First-principles data

## clean (110) surface of tungsten, reaction [C5H7O2]* + Ru(EtCp)2 → EtCp* + [C5H7O2]Ru(EtCp)* (Ru(EtCp)2 = bis(ethylcyclopentadienyl)ruthenium) at a full inhibitor layer of acetylacetone (enol) (bound by Hacac → C5H7O2* + ½ H2; 2.7 per nm²), 1.48 nm² cell
rev-vdW-DF2//r2SCAN+rVV10 results
remark: not checked against measurements; from a constrained structure, not a true saddle
saddle-point energy relative to the isolated reactants: 4.81 eV
E_a from the adsorbed state: 5.48 eV

## α-cristobalite SiO2(101) with 4.9 single silanols per nm², C atom (in C12H15Hf; bonded to H, 2 C and Hf; one of 8 alike) of the adsorbed product of the step O-Hf(MeCp)2(OMe)* → O-HfH(MeCp)2* + H2C=O (earlier: Hf(MeCp)2Me(OMe) binds at O-H and loses Me as CH4), coverage 0.61 per nm²
r2SCAN ΔSCF on r2SCAN+rVV10 geometries results
remark: its lab check passed, but had no case like this; the product may have lower forms
C 1s BE (vs. E_vac of the adsorbate-free surface, one-point calibration to experiment): 290.20 eV

## atomic Al adsorbed on Al-terminated θ-CuAl2(001) precovered with 8.2 N per nm², 1.46 nm² cell
optB88-vdW//rev-vdW-DF2 results
remark: the same calculation in rev-vdW-DF2 missed its lab check on clean surfaces; the surface itself rearranges; the layer rearranges into a higher form than its reference, and a lower one may exist; an adsorbed atom has sunk below the surface; the search may have missed a lower arrangement of the layer; may include a further rebuilding of the surface
formation energy relative to Al(s): -0.28 eV
change in adsorption energy relative to the clean surface (positive = weaker binding): -0.29 eV

## amorphous phase of In-Ga-Zn-O with 1:1:4 cation stoichiometry, Zn atom (bonded to 5 O; to 4 O without the defect; 2.30 Å from the defect) at interstitial H (charge +1; as a hydroxyl; nearest metals Zn at 2.3 Å, Zn at 2.5 Å, Zn at 2.5 Å, In at 2.6 Å and Ga at 2.7 Å)
r2SCAN results
remark: such values missed their lab check; a learned potential made the glass
zinc-67 quadrupolar coupling C_Q: 14.0 MHz
asymmetry η_Q of the quadrupole coupling tensor: 0.21

## MoH adsorbed on Mo(321)
rev-vdW-DF2 results
remark: this method missed its lab check
energy of formation from Mo(s) and H2(g): -0.16 eV

## gaseous Hf(OMe)4(OH2)⁺, doublet, cation of: aquatetramethoxohafnium
ωB97X-D3(BJ) results
center-to-ligand d_min(Hf–O): 1.910 Å
maximum Hf–O distance (central atom to ligand): 2.259 Å
minimum O-Hf-O angle: 84 degrees
largest O–Hf–O bond angle: 173 degrees

## amorphous In-Ga oxide (In:Ga = 1:2), In atom (bonded to 6 O at 2.09 to 2.62 Å), defect-free, quenched sample 2
LAK on r2SCAN geometries results
remark: such values missed their lab check, which had only other elements; a learned potential made the glass
¹¹⁵In quadrupolar coupling constant C_Q: 243 MHz

## CuLuSb2 (P4/nmm), r2SCAN structure
HSE06 + Boltzmann transport with a constant relaxation time results
remark: the same calculation in r2SCAN missed its lab check on Hall coefficients for a constant mean free path; the mean Hall coefficient's sign depends on the scattering that is assumed; so anisotropic that a polycrystal's value can lie far from the mean
ordinary Hall effect (OHE) coefficient in a weak a-axis magnetic field at 295 K (negative for electrons): -5.93 ×10⁻¹⁰ m³/C
initial slope dρ_H/dB of the ordinary Hall resistivity at 295 K for B ∥ c (negative if electron-like): 0.543 ×10⁻¹⁰ m³/C
ordinary Hall coefficient R_0 in the weak-field limit at 295 K, averaged over directions (negative for electron-like carriers): -3.77 ×10⁻¹⁰ m³/C

## near-interfacial nitrogen vacancy in the Si3N4/Si(001) system, 2.4 Å into the amorphous Si3N4 from interface 1, at a site bonded to 3 Si
HSE06 results
remark: one site in one model
total spin magnetic moment (q = 0): 1 Bohr magnetons
minimum silicon–silicon separation across the vacancy in the 0 charge state: 2.79 Å
peak single-atom spin from Hirshfeld population analysis, on Si, in the 0 charge state: 0.46 Bohr magnetons

## Ru(EtCp)2 adsorbed on bare rutile TiO2(110), coverage 0.87 per nm², intact
r2SCAN+rVV10 results
remark: not checked against measurements; depends on the slab's thickness
adsorption energy E_ads (negative = exothermic): -1.21 eV

## amorphous HfO2 with 6.7 OH/nm², reaction MoCl5 → MoCl4* + Cl* at a full inhibitor layer of ethanol (bound by EtOH + OH* → C2H5O* + H2O; 5.9 per nm²), less one molecule per cell,, 1.19 nm² cell, gas at 10 Pa
transition-state theory on r2SCAN+rVV10 results
remark: not checked against measurements; its electronic state is in doubt; one patch of a glass that a learned potential made; with estimated vibrations
log10 of the forward prefactor in s⁻¹ at 400 °C, with the adsorbed state as the initial state: 10.7
log k (base 10, k in s⁻¹) for the surface reaction from the adsorbed state at 400 °C: -2.3

## the reaction CHNH* → CH* + NH* on Ir(111)
r2SCAN+rVV10//rev-vdW-DF2 results
remark: not checked against measurements
reaction energy for separately adsorbed reactants and products: -0.72 eV

## ZrSi2 (Cmcm), r2SCAN structure, axes c < a < b
r2SCAN + Boltzmann transport with a constant mean free path results
remark: not checked against measurements
transverse orbital magnetoresistance ratio averaged over three axes for field times mean free path of 100 T nm: 1.6 %
transverse orbital magnetoresistance ratio averaged over three axes for field times mean free path of 1000 T nm: 49 %
orbital contribution to the longitudinal magnetoresistance at Bλ = 100 T nm, averaged over x, y and z: 0.92 %
orbital contribution to the longitudinal magnetoresistance at Bλ = 1000 T nm, averaged over x, y and z: 28 %

## gas-phase reaction GeH3(OH) → GeH3 + OH
a collision-limit estimate on ωB97M-V//PBE0-D3(BJ) results
remark: not checked against measurements
common logarithm of an upper bound on the high-pressure-limit rate constant in s⁻¹ at 200 °C: -28.0
common logarithm of an upper bound on the high-pressure-limit rate constant in s⁻¹ at 300 °C: -20.1
common logarithm of an upper bound on the high-pressure-limit rate constant in s⁻¹ at 400 °C: -14.5

## wurtzite AlN with Y on 33.3% of the cation sites, (0001) film at +2% biaxial strain, one quasi-random Al32Y16N48 cell, single domain
LDA results
remark: not checked against measurements
C11: 243 GPa
C12: 127 GPa
C13: 119 GPa
C33: 199 GPa
C44: 88 GPa

## the reaction SiF3I* → SiF3* + I* on Si-terminated PtSi(011) (axes b < a < c)
harmonic transition-state theory on RPBE//rev-vdW-DF2 results
remark: the reactant is unbound in this method, so this means little
decadic logarithm of the forward rate coefficient in s⁻¹ at 200 °C: 7.0
decadic logarithm of the forward rate coefficient in s⁻¹ at 300 °C: 7.9
decadic logarithm of the forward rate coefficient in s⁻¹ at 400 °C: 8.6